Calculated properties

* ordered Zr0.25Ti0.75B [Pmm2, #25]: DFT (PBEsol) electrical resistivity at 300 K 27 μΩ-cm
* W2CoPt [Pmm2]: DFT (r2SCAN) electrical resistivity at 300 K 13 μΩ-cm
* AuCd-type NbPt: DFT (PBEsol) electrical resistivity at 300 K 15 μΩ-cm
* ZrZn2 [P-62m, #189]: DFT (PBEsol) (remark: doubtful) electrical resistivity at 300 K 80 μΩ-cm
* Ti2MoRu [Fm-3m]: DFT (r2SCAN) electrical resistivity at 300 K 11 μΩ-cm
* Al5Sn [Cmmm, #65]: DFT (PBEsol) electrical resistivity at 300 K 5 μΩ-cm
* Ti4AlO2S [P-6m2]: DFT (PBEsol) electrical resistivity at 300 K 113 μΩ-cm
* TaHf3C4 [Pm-3m]: DFT (PBEsol) electrical resistivity at 300 K 14 μΩ-cm
* ZrNb2Pt [P4_2/mmc, #131]: DFT (PBEsol) electrical resistivity at 300 K 41 μΩ-cm
* HfV3Ga2C2 [P3m1, #156], on the lattice of HfV3Al2C2: DFT (PBEsol) electrical resistivity at 300 K 34 μΩ-cm
* SrAgPtSi2 [I-4m2, #119]: DFT (PBEsol) electrical resistivity at 300 K 22 μΩ-cm
* Cu2Al7 [P-31m, #162], on the lattice of Ag2Al7: DFT (PBEsol) (remark: doubtful) electrical resistivity at 300 K 9 μΩ-cm